Calculated properties

## interstitially dissolved nitrogen just under the stepped (101̄5) face of ruthenium, the most weakly bound atom of an adsorbed layer of 9.9 N atoms/nm² (10 per cell), with the others left on the surface, most stable site 2.15 to 4.3 Å deep
rev-vdW-DF2 results
h_N above the clean-surface top atomic plane: -2.89 Å
d_min(N–Ru): 1.97 Å
nearest-neighbor N–N distance between this atom and the rest of the layer: 3.47 Å
q_Bader(N): -1.02 e

## amorphous indium zinc oxide with an atomic In:Zn ratio of 1:2, Zn atom (bonded to 4 O at 1.94 to 1.97 Å), defect-free, quenched sample 3
LAK on r2SCAN geometries results
remark: such values missed their lab check; a learned potential made the glass
electric quadrupole interaction constant C_Q(⁶⁷Zn): 9.3 MHz

## unpassivated (110) face of rutile-structured SnO₂, ordered monolayer of the carboxylic acid C19H38O2 (R-COOH → RCOO* + H*, R = octadecyl, H* on a surface anion), 3.11 molecules per nm², 2 per cell
rev-vdW-DF2 results
remark: sensitive to the slab's thickness
number of tail bonds in the gauche conformation: 0 per cell
mean count of surface attachment bonds: 1.5 per molecule
mean O_ads–Sn_surf bond length: 2.16 Å

## zero-bias MIM junction of FE HfO₂(001) (Pca2_1) with Pd(111) on both sides, 8 cation planes thick, fcc Pd strained to fit the film, abrupt single-domain model, polarization counted from cubic fluorite
RPBE on r2SCAN+rVV10 geometries results
remark: the same calculation in r2SCAN+rVV10 missed its lab check; the electrode is strained by up to 5.3%; an electrode reconstructed; includes any change in the interface's bonding
ΔφBn on switching P from pointing toward the electrode to pointing away from it: -0.70 eV

## hydroxyl-terminated monoclinic HfO₂(1̄11) with 2.3 terminal and 2.3 bridged OH per nm², band of the O-H stretch of hydrogen-bonded OH bonded to two Hf (the lower in wavenumber of 2 such; one mode per cell) at the reacting site after the step O-H* + MoF6 → O-MoF5* + HF, 1.3 nm² cell
rev-vdW-DF2 results
remark: not checked against measurements; other bonds also changed, which the equation doesn't show; the product may have lower forms
infrared intensity per cell for polarization perpendicular to the surface: 30 km/mol

## fluorinated monoclinic ZrO2(-111), with 18.0 F per nm², reaction Zr* + 4 F* + NH3(g) → Zr vacancy + ZrF4(NH3)(g) at a top Zr atom (originally bonded to 6 F; already out on the surface, 6.4 Å from its lattice site), in a rebuilt form of the surface, 1.33 nm² cell
HSE06-D3(BJ)//r2SCAN+rVV10 results
remark: not checked against measurements; the surface has many rebuilt forms, and lower ones may exist; the surface is metastable, as it has a lower form
overall reaction energy, normalised to the number of atoms removed: 1.46 eV

## bare α-quartz SiO2(0001), closed by siloxane bridges, one impact of a neutral 50 eV Ar atom, incident along the normal, aimed at a point 0.1 Å from the highest Si atom, on a line that passes 1.57 Å from O at the top and 1.51 Å from O 0.1 Å below the top, slab at 0 K
r2SCAN results
remark: not checked against measurements; one trajectory, not a mean
residual energy change ΔE (relaxed slab and departed species at rest minus unperturbed slab and free projectile): 4.06 eV

## AlSb (F-43m) with Cd on 1.56% of the Al sites (2.7×10²⁰ cm⁻³), periodic array of neutral dopants, at the undoped r2SCAN+rVV10 lattice, no spin-orbit coupling
r2SCAN results
remark: not checked against measurements
distance of the Fermi level below the top of the valence band when as many holes are added to the undoped host's rigid bands: 0.110 eV
density of states at the Fermi energy for a rigid-band model of the pristine host with equal hole density: 3.7e+21 per eV per cm³

## H_i near the Al₂O₃/In₀.₅Ga₀.₅As(110) interface, 0.1 Å into the amorphous Al2O3 from interface 2, the lower (110) face of In0.5Ga0.5As against Al2O3, bonded to 1 As at charge +1, bonded to 1 As at charge -1
HSE06 results
remark: one site in one model; not converged with the cell's size; this method missed its lab check; includes rebonding
configuration-coordinate difference ΔQ between the +1 and -1 charge states: 21.4 amu^½ Å

## cubic ruthenium monosilicide (RuSi) in Pm3̄m
PBEsol on r2SCAN geometries results
ΔEf: -0.71 eV per atom
observed: RuSi (phase not stated): formation enthalpy = -84.5 kJ/mol (298 K)

## thermal ALD of Mo5Si3 on Si-terminated Mo5Si3(110) from Mo(C6H6)2, then SiH4, doses: 10 Pa for 2 s then 100 Pa for 10 s, with 5 s purges
a mean-field microkinetic model on RPBE//rev-vdW-DF2 (worse than guessing on published processes) results
remark: this model missed its lab check; the model has no sink for the precursor's carbon, so any that stays limits growth; no growth of Mo5Si3; that may be false, as this functional puts deposition too far uphill
net Mo loading per cycle at T = 100 °C: 0.00 atoms/nm²
net Si loading per cycle at T = 100 °C: 0.00 atoms/nm²
net Mo loading per cycle at T = 200 °C: 0.00 atoms/nm²
net Si loading per cycle at T = 200 °C: 0.00 atoms/nm²
net Mo loading per cycle at T = 300 °C: 0.00 atoms/nm²
net Si loading per cycle at T = 300 °C: 0.00 atoms/nm²

## Al(CH₃)₂Cl adsorbed on Al/Cu-terminated η2-CuAl (001) (b < c < a axis convention)
r2SCAN+rVV10//rev-vdW-DF2 results
remark: the same calculation in rev-vdW-DF2 missed its lab check on binding energies
ΔG of adsorption at 200 °C and a pressure of 10 Pa, harmonic adsorbate model: -0.44 eV
ΔG of adsorption at 300 °C and a pressure of 10 Pa, harmonic adsorbate model: -0.16 eV
ΔG of adsorption at 400 °C and a pressure of 10 Pa, harmonic adsorbate model: 0.12 eV

## cubic elemental rhodium (Rh) in Fm3̄m, free-standing 1.21 nm thick (110) film, 9 atomic layers, with 9.8 H atoms/nm² adsorbed in an ordered layer on the top face, 300 K, current along [1-10]
RPBE on rescaled r2SCAN geometries results
remark: not checked against measurements; functionals differ widely on its moments
ballistic electrical conductance per unit transverse length: 23.8 G₀/nm
conductance per unit cross-section in the ballistic limit: 1.51 ×10¹⁵ S/m²
ballistic G/A as a fraction of the bulk value: 0.667
electrical conductivity normalized to the bulk value for the same constant relaxation time: 0.505
ballistic conductance relative to the clean film along the same crystal direction: 0.899

## BH₂* on Mo(110) at an acac precoverage of 2.3 nm⁻², 1.75 nm² cell, acac: acetylacetonate
RPBE//rev-vdW-DF2 results
remark: the same calculation in rev-vdW-DF2 missed its lab check on clean surfaces; the layer rearranges into a higher form than its reference, and a lower one may exist; the layer has a lower arrangement that the search missed
formation energy referenced to gas-phase BH₃ and H₂: -1.66 eV

## F_O in a-Ga₂O₃
DD-PBE0 results
remark: a learned potential made the glass; not checked against measurements
standard deviation over sites of the Fermi level, counted upwards from the conduction band minimum, at which the ion takes two electrons and parts into a neutral O vacancy and a distant ion (charge +1): 0.21 eV

## amorphous indium zinc oxide with an atomic In:Zn ratio of 5:1, In atom (bonded to 6 O; 3.26 Å from the defect) at interstitial H (charge -1; as a hydroxyl; nearest metals Zn at 2.5 Å, In at 2.7 Å, In at 2.9 Å, In at 2.9 Å and In at 3.1 Å)
HSE06 on r2SCAN geometries results
remark: such values missed their lab check, which had only other elements; a learned potential made the glass; it may ionize in a larger cell; metals trap two of the electrons, and in HSE06 such forms are almost never as stable as charge +1; includes a lasting rearrangement of the glass
quadrupole coupling constant C_Q of ¹¹⁵In: -225 MHz